{"formula": "Hf4AlC2As", "sg": "P-6m2", "xc": "r²SCAN", "heat of formation [eV per atom]": -0.97}
{"formula": "ordered AlP0.2As0.8", "sg": "Imm2, no. 44", "xc": "optB88-vdW", "hole effective mass m_h* harmonically averaged over directions [m_e]": 0.367}
{"formula": "CoPt3", "sg": "P4/nmm", "xc": "PET-OMat-S (machine-learned potential)", "shear modulus (VRH average) [GPa]": 65.02, "polycrystalline Young's modulus (Hill) [GPa]": 177.7, "C11 [GPa]": 363.4, "C12 [GPa]": 127.1, "C13 [GPa]": 186.6, "C33 [GPa]": 268.8}
{"formula": "CoNiAl2", "sg": "P4/mmm", "xc": "GGA-PBEsol", "remark": "without LO-TO splitting", "highest Γ-point phonon frequency [cm⁻¹]": 385}
{"formula": "HgPbSe", "sg": "P4/nmm, no. 129", "xc": "PET-OMat-S (machine-learned potential)", "incompressibility [GPa]": 17}
{"formula": "ZrIrCuIn", "sg": "F-43m, no. 216", "xc": "GGA-PBEsol", "remark": "without LO-TO splitting", "highest Γ-point phonon frequency [cm⁻¹]": 190}
{"formula": "CrCu3Te4", "sg": "P-43m, no. 215", "xc": "MACE-MPA-0 (machine-learned potential)", "aggregate compressional wave velocity V_P [km s⁻¹]": 2.722, "polycrystalline shear wave velocity [km s⁻¹]": 1.555, "Debye temperature from elastic wave velocities [K]": 171.7}
{"formula": "CB4Cl6O", "sg": "R3m, no. 160", "case": "at 0.5 gigapascals", "xc": "BEEF-vdW", "remark": "doubtful", "hole effective mass m_h* harmonically averaged over directions [m_e]": 4.104}
{"formula": "Hf4Fe4Cu2Rh2AlIn3", "sg": "Fmm2", "case": "+1% biaxial strain in the (001) plane, other dimensions held", "xc": "HSE", "density of states within about 0.4 eV of the Fermi energy [states/eV per atom]": 0.259, "spin polarization near E_F [%]": 10.60}
{"formula": "Nb2Rh2GaBi", "sg": "I-42d, no. 122", "xc": "HSE12s", "lowest optical phonon frequency at Γ (imaginary shown as negative) [cm⁻¹]": 88.36}
{"formula": "SrCu3Si4O12", "sg": "Im-3", "xc": "MACE-MPA-0 (machine-learned potential)", "heat of formation [eV per atom]": -2.04}
{"formula": "Cu2VCl6", "sg": "R3, no. 146", "xc": "r2SCAN+D3(BJ)", "net magnetic moment μ [Bohr magnetons per atom]": 0.11}
{"formula": "Ce2SeH4", "sg": "R-3m", "xc": "MACE-MPA-0 (machine-learned potential)", "lowest optical phonon frequency at Γ (imaginary shown as negative) [cm⁻¹]": 84.05}
{"formula": "TaZr2SiGe", "sg": "Pmc2_1, no. 26", "xc": "PET-MAD-S 1.6 (machine-learned potential)", "lowest optical phonon frequency at Γ (imaginary shown as negative) [cm⁻¹]": 74.81}
{"formula": "Pd2Co3In3", "sg": "P-62m, no. 189", "xc": "r²SCAN", "lattice parameter a [angstrom]": 6.348, "volumetric mass density [g cm⁻³]": 9.107, "average nearest-neighbor distance [angstrom]": 2.554}
{"formula": "CuCrTe2", "sg": "R-3m, no. 166", "case": "at 6 gigapascals", "xc": "GGA-PBEsol", "density of states within about 0.2 eV of the Fermi energy [states/eV per atom]": 0.389, "average electron speed at the Fermi level [10⁵ m/s]": 4.750, "spin polarization near E_F [%]": -24.56, "maximum local spin moment [μB]": 2.373}
{"formula": "FeB2", "sg": "R-3m", "xc": "r²SCAN", "density of states within about 0.2 eV of the Fermi energy [states/eV per atom]": 0.554}
{"formula": "In2AlGaSe4", "sg": "P1, no. 1", "case": "biaxially strained by +1.6% in the (010) plane", "xc": "vdW-DF-C09", "computed direct band gap [eV]": 0.999}
{"formula": "Sc6O", "sg": "P-31m, no. 162", "case": "biaxially strained by -2.4% in the (0001) plane", "xc": "SevenNet-l3i5 (machine-learned potential)", "cell volume per atom [Å^3/atom]": 19.9}
{"formula": "Ti2NbMo3", "sg": "R-3m", "xc": "GGA-PBEsol", "C33 [GPa]": 290.2, "C44 [GPa]": 57.04, "VRH Poisson's ratio": 0.348, "aggregate compressional wave velocity V_P [km s⁻¹]": 5.976, "polycrystalline shear wave velocity [km s⁻¹]": 2.888, "Debye temperature from elastic wave velocities [K]": 376.8}
{"formula": "Ba2PtCuSb2", "sg": "P-6m2, no. 187", "case": "biaxially strained by +3% in the (0001) plane", "xc": "HSE", "computed band gap [eV]": 0.00}
{"formula": "C12F8N4O2", "sg": "C2/m, no. 12", "xc": "rVV10", "heat of formation [eV per atom]": -0.52}
{"formula": "CdP2 (cadmium diphosphide)", "sg": "Pna2_1, no. 33", "case": "biaxially strained by -1% in the (100) plane", "xc": "GGA-PBEsol", "CBM effective mass [m_e]": 0.49}
{"formula": "BaZrP2", "sg": "R-3m, no. 166", "xc": "rev-vdW-DF2", "remark": "without LO-TO splitting", "highest Γ-point phonon frequency [cm⁻¹]": 305}